Computed values

Within DFT-PBEsol, a (11-20) slab of Co1 Fe3 Ni1 in R3m (6.1 Å film) (remark: not the ground state) is found to have a net spin moment of 2.08 μ_B/atom.